Simulation summary

r2SCAN+rVV10 gives an O atom (bonded to 3 Rh of the surface) of the adsorbed product of the step OH* → O* + H* (earlier: OH is adsorbed alone) on bare Rh(111) (coverage 1.01 per nm²) (remark: the product may have lower forms) a length of the O-Rh bond to the substrate of 1.98 Å and a Δz above the uppermost heavy atom of the adsorbate-free surface of 1.3 Å.